ωB97X-D3(BJ) run on gas-phase silylation Ir(EtCp)(chd) + SiH4 → Ir(SiH3)(chd) + EtCpH, EtCpH: 1-ethylcyclopentadiene, chd: 1,3-cyclohexadiene finished: Ir-Si bond length in the first product (bond formed by the reaction) = 2.38 Å, MBO(Ir–Si) for the new bond in the first product = 0.99, q_Hirshfeld(Ir) in product 1 = 0.13 e, r(H–C) for the bond formed in the second product = 1.11 Å, second-product Mayer bond order for the newly created H–C bond = 0.92
PBE0-D3(BJ)//ωB97X-D3(BJ) run on gas-phase formation of a rearranged SiH3O⁺ ion via e⁻ + HfCl3(OSiH3) → HfCl3 + SiH3O⁺ + 2e⁻ (remark: not checked against measurements) finished: E_th (thermochemical, 0 K) = 12.21 eV
PBEsol on r²SCAN+rVV10 geometries run on θ-TaN(0001), with a full layer of NH in the places of the next N (remark: an idealized termination) finished: work function = 2.86 eV
DD-r²SCAN run on 3C-SiC, boron–boron defect pair (B_C–B_Si), in its lowest form at each charge (remark: not checked against measurements) finished: relaxation volume of the defect with charge 0 = 0.2 Å³, slope of the defect formation energy versus biaxial strain in the (001) plane (tensile positive) for charge state 0 = -5 meV/%, lowest slope of formation energy vs. tensile strain among defect orientations, uniaxial stress along [110], charge 0 = -3 meV/%, rate of change of the formation energy with uniaxial-stress tensile strain along [110], q = 0, highest value over orientations = -2 meV/%
CCSD(T)//ωB97X-D3(BJ) run on F⁺ fragment ion production via e⁻ + ClF3 → ClF2 + F⁺ + 2e⁻ in the gas phase (remark: not checked against measurements) finished: E_th (thermochemical, 0 K) = 19.28 eV
DFT (r2SCAN) run on polar Pca2₁ HfO2 containing Yb on 6.25% of cation sites together with compensating O-site vacancies on 1.56% of O sites, stress-free, one quasi-random Hf30Yb2O63 cell (remark: not checked against measurements) finished: unit-cell parameter a = 5.256 Å, lattice parameter b = 5.042 Å, cell parameter c = 5.084 Å
RPBE//rev-vdW-DF2 run on the reaction BN(C(CH3)(NCH3))(CH3)* → Me-amd* + B* on Ir(111), Me-amd: N,N'-dimethylacetamidinate finished: E_TS − E_IS, with the adsorbed reactant as initial state = 1.78 eV
RPBE//rev-vdW-DF2 run on CH3CH(CH3)O* dissociation to CH3C(CH3)O* + H* on the TiN(100) surface exposing both N and Ti (remark: the top lies below the separated reactants or products) finished: E_TS − E_IS, with the adsorbed reactant as initial state = 1.41 eV
PBE0-D3(BJ) on r²SCAN+rVV10 geometries run on amorphous SiO2 with one OH group per six Si atoms (Si36O75H6 model), reaction Si-OH + H2 → Si-H + H2O of one molecule with one Si-OH bond, at one 1.62 Å bond picked for a low transition state, with the attacked Si bonded to 4 O, and the leaving O to 1 H and 1 Si at an angle of 114° to the bond (remark: not checked against measurements; the glass is a bond-switching model) finished: energy of the pre-reaction complex relative to the gas-phase molecule and the bare glass = -0.14 eV
rev-vdW-DF2 run on CHNH adsorbed on CsCl-type RuSi(110) with Ru/Si termination (remark: this method missed its lab check) finished: formation energy referenced to gas-phase CH4, NH3 and H2 = 1.54 eV
HSE06 ΔSCF on r²SCAN geometries run on monoclinic HfO2, hafnium-site niobium (Nb_Hf), charge +1, atom: O with 1 Nb at 1.93 Å and 2 Hf at 2.13 to 2.21 Å, 1.9 Å from the defect (remark: such values missed their lab check) finished: O 1s XPS chemical shift vs. the equivalent site in the defect-free crystal = 0.70 eV, O 1s core-level binding energy shift relative to the average over O sites in the perfect crystal = 0.44 eV
r²SCAN+rVV10//rev-vdW-DF2 run on N(CH3)2* dissociation to CH3NCH2* + H* on the NiSi(111) surface exposing both Ni and Si (remark: the same calculation in rev-vdW-DF2 missed its lab check) finished: E_TS − E_IS, with the adsorbed reactant as initial state = 0.93 eV
r²SCAN+rVV10 run on CO2 on clean Mo(110), coverage 0.89 per nm², intact (remark: this method missed its lab check; at best metastable, as a reacted form is lower in r2SCAN+rVV10) finished: adsorption energy (negative if bound) = -1.77 eV
hybrid DFT (HSE06) run on low-density amorphous InGaZnO4 (mass density 5.53 g/cm³) containing an H_i defect, 168-atom sample no. 8, Fermi level at the conduction band minimum, against ½H2 (remark: a learned potential made the glass; the activation energy is too high, to judge by measurements) finished: E_form,min + E_mig (long-range), charge +1 = 0.55 eV
HSE06-D3(BJ)//r²SCAN+rVV10 run on bare Si(100) with asymmetric dimers in a p(2×2) arrangement, reaction MoO2Cl2 → MoO2Cl* + Cl* (dissociative adsorption), 1.18 nm² cell (remark: not checked against measurements) finished: E_rxn (product vs. separated reactants) = -4.12 eV
RPBE ΔSCF on r²SCAN+rVV10 geometries run on Ru(0001), with a quarter layer of O in hcp hollows (2×2), C atom (in C8H13Pt; bonded to 3 C and Pt) of the adsorbed product of the step Pt(MeCp)Me3 → Pt(MeCp)Me2* + Me*, coverage 0.99 per nm² (remark: not checked against measurements; the product may have lower forms) finished: core-level C 1s binding-energy shift (relative to C bonded to 3 C and Pt in gaseous Pt(MeCp)Me3, after adding the adsorbate-free surface's work function) = -0.63 eV